Simulation summary

quaternary Heusler MnCoNiSn (space group #216), (001) in-plane biaxial strain of -1%
functional: r2SCAN
crystallographic density Dx: 8.864 g/cc
mean NN distance: 2.607 Å
smallest first-neighbour distance of manganese: 2.607 Å
longest Mn bond length in the first coordination shell: 2.607 Å
out-of-plane strain normal to (001): 1.201 %

Nb3W5 (space group #65)
functional: r2SCAN
crystallographic density Dx: 15.02 g/cc
mean NN distance: 2.772 Å
lattice parameter a: 6.427 Å
unit-cell edge length b: 9.077 Å
lattice parameter c: 4.541 Å
average distance from the Nb site to its 8 nearest neighbors: 2.783 Å

MgAt2 (space group #137)
functional: HSE06+D3
crystallographic density Dx: 5.498 g/cc
mean NN distance: 2.834 Å
lattice parameter a: 4.435 Å
lattice parameter c: 13.64 Å
average distance from the Mg site to its 4 nearest neighbors: 2.834 Å

GeSi6C (space group #111)
functional: r2SCAN
crystallographic density Dx: 3.003 g/cc
mean NN distance: 2.136 Å
lattice parameter a: 5.198 Å
lattice parameter c: 5.181 Å
average distance from the Ge site to its 4 nearest neighbors: 2.354 Å

La2RuGe (space group #38)
functional: PBEsol
crystallographic density Dx: 7.754 g/cc
unit-cell edge length b: 4.541 Å
average distance from the Ru site to its 9 nearest neighbors: 3.014 Å

Ba2Ir2RhAuB4 (space group #21)
functional: r2SCAN
crystallographic density Dx: 9.358 g/cc
mean NN distance: 2.349 Å
lattice parameter a: 5.487 Å
unit-cell edge length b: 11.82 Å
lattice parameter c: 5.485 Å
average distance from the Au site to its 4 nearest neighbors: 2.258 Å

YTaN2O (space group #26)
functional: r2SCAN
crystallographic density Dx: 8.270 g/cc
mean NN distance: 2.030 Å
lattice parameter a: 3.959 Å
unit-cell edge length b: 5.566 Å
lattice parameter c: 5.720 Å
average distance from the Y site to its 6 nearest neighbors: 2.448 Å

Hf2Sn2O (space group #123)
functional: r2SCAN
crystallographic density Dx: 10.41 g/cc
mean NN distance: 2.434 Å
lattice parameter a: 4.856 Å
lattice parameter c: 4.127 Å
average distance from the Sn site to its 2 nearest neighbors: 2.428 Å

YPt3P (space group I4mm)
functional: r2SCAN
crystallographic density Dx: 13.52 g/cc
mean NN distance: 2.425 Å
lattice parameter a: 3.982 Å
lattice parameter c: 10.92 Å
average distance from the Y site to its 16 nearest neighbors: 3.207 Å

Zr2TaRu6Zn3 (space group #65)
functional: r2SCAN
crystallographic density Dx: 10.72 g/cc
mean NN distance: 2.649 Å
lattice parameter a: 4.498 Å
unit-cell edge length b: 13.52 Å
lattice parameter c: 5.940 Å
d_avg (Zn site to first-shell neighbours): 2.803 Å

Be5Pt (space group #216), (001) in-plane biaxial strain of -2.4%
functional: r2SCAN
crystallographic density Dx: 7.846 g/cc
mean NN distance: 2.170 Å
smallest first-neighbour distance of beryllium: 2.046 Å
longest Be bond length in the first coordination shell: 2.547 Å
out-of-plane strain normal to (001): 0.639 %

Al3As2Bi (space group #44)
functional: PBEsol
crystallographic density Dx: 4.771 g/cc
mean NN distance: 2.501 Å
lattice parameter a: 4.165 Å
unit-cell edge length b: 12.49 Å
lattice parameter c: 5.886 Å
average distance from the Bi site to its 4 nearest neighbors: 2.703 Å

ZnSe (space group P3m1)
functional: r2SCAN
crystallographic density Dx: 5.270 g/cc
mean NN distance: 2.453 Å
lattice parameter a: 4.003 Å
lattice parameter c: 26.22 Å
average distance from the Se site to its 4 nearest neighbors: 2.454 Å
experiment: ZnSe (F-43m): density = 5.2 g/cm³

NaCd2AlSe3S (space group #8)
functional: r2SCAN
crystallographic density Dx: 4.236 g/cc
mean NN distance: 2.441 Å
lattice parameter a: 8.905 Å
unit-cell edge length b: 8.827 Å
lattice parameter c: 6.956 Å
conventional unit cell angle β: 128.8 degrees

Ti4Al (space group #87)
functional: r2SCAN
crystallographic density Dx: 4.316 g/cc
mean NN distance: 2.796 Å
lattice parameter a: 6.514 Å
lattice parameter c: 3.961 Å
average distance from the Ti site to its 12 nearest neighbors: 2.878 Å

V5Co (space group #123)
functional: r2SCAN
crystallographic density Dx: 6.873 g/cc
mean NN distance: 2.534 Å
lattice parameter a: 2.939 Å
lattice parameter c: 8.774 Å
d_avg (V site to first-shell neighbours): 2.681 Å